At the DFT-HSE06 level, P-site Bi in ordered In0.5Al0.5P (#115) shows a distance from the Bi atom to its nearest neighbour, Al (charge +1) of 2.67 Å, a displacement of the Bi atom from the lattice site (charge +1) of 0.08 Å, a distance from the Bi atom to its nearest neighbour, Al (charge 0) of 2.64 Å and a displacement of the Bi atom from the lattice site (charge 0) of 0.01 Å.